formula	case	theory	remark	result
arsenic–silver neutral-atom pair in isolation	vs. E_cm, classical scattering on the repulsive part of V(r), lowest state found	scalar-relativistic PBE0	not checked against measurements	elastic momentum-transfer cross section Q_m at 100 eV 4.47 Å²; elastic momentum-transfer cross section Q_m at 300 eV 2.91 Å²; elastic momentum-transfer cross section Q_m at 1000 eV 1.60 Å²; elastic momentum-transfer cross section Q_m at 3000 eV 0.840 Å²
an isolated pair of neutral La and Os atoms	lowest electronic state found, classical scattering by the repulsive part of the potential, by centre-of-mass energy	scalar-relativistic LDA	not checked against measurements	elastic momentum-transfer cross section Q_m at 100 eV 5.25 Å²; elastic momentum-transfer cross section Q_m at 300 eV 3.66 Å²; elastic momentum-transfer cross section Q_m at 1000 eV 2.20 Å²; elastic momentum-transfer cross section Q_m at 3000 eV 1.25 Å²
an isolated pair of neutral Ca and In atoms	lowest electronic state found, classical scattering by the repulsive part of the potential, by centre-of-mass energy	scalar-relativistic MP2	not checked against measurements	elastic momentum-transfer cross section Q_m at 100 eV 4.57 Å²; elastic momentum-transfer cross section Q_m at 300 eV 2.67 Å²; elastic momentum-transfer cross section Q_m at 1000 eV 1.40 Å²; elastic momentum-transfer cross section Q_m at 3000 eV 0.701 Å²
an isolated pair of neutral F and Rh atoms	lowest electronic state found, classical scattering by the repulsive part of the potential, by centre-of-mass energy	scalar-relativistic CCSD(T)	not checked against measurements	elastic momentum-transfer cross section Q_m at 100 eV 2.77 Å²; elastic momentum-transfer cross section Q_m at 300 eV 1.67 Å²; elastic momentum-transfer cross section Q_m at 1000 eV 0.868 Å²; elastic momentum-transfer cross section Q_m at 3000 eV 0.404 Å²
vanadium–cesium neutral-atom pair in isolation	vs. E_cm, classical scattering on the repulsive part of V(r), lowest state found	scalar-relativistic CCSD(T)	not checked against measurements; less sure, as one determinant describes the pair poorly	elastic momentum-transfer cross section Q_m at 100 eV 4.79 Å²; elastic momentum-transfer cross section Q_m at 300 eV 2.92 Å²; elastic momentum-transfer cross section Q_m at 1000 eV 1.50 Å²; elastic momentum-transfer cross section Q_m at 3000 eV 0.777 Å²
sodium–titanium neutral-atom pair in isolation	vs. E_cm, classical scattering on the repulsive part of V(r), lowest state found	scalar-relativistic CCSD(T)	not checked against measurements; less sure, as one determinant describes the pair poorly	elastic momentum-transfer cross section Q_m at 100 eV 2.90 Å²; elastic momentum-transfer cross section Q_m at 300 eV 1.49 Å²; elastic momentum-transfer cross section Q_m at 1000 eV 0.690 Å²; elastic momentum-transfer cross section Q_m at 3000 eV 0.299 Å²
selenium–gold neutral-atom pair in isolation	vs. E_cm, classical scattering on the repulsive part of V(r), lowest state found	scalar-relativistic r²SCAN	not checked against measurements	elastic momentum-transfer cross section Q_m at 100 eV 4.83 Å²; elastic momentum-transfer cross section Q_m at 300 eV 3.20 Å²; elastic momentum-transfer cross section Q_m at 1000 eV 1.83 Å²; elastic momentum-transfer cross section Q_m at 3000 eV 1.01 Å²
copper–gallium neutral-atom pair in isolation	vs. E_cm, classical scattering on the repulsive part of V(r), lowest state found	scalar-relativistic MP2	not checked against measurements; less sure, as one determinant describes the pair poorly	elastic momentum-transfer cross section Q_m at 100 eV 3.57 Å²; elastic momentum-transfer cross section Q_m at 300 eV 2.28 Å²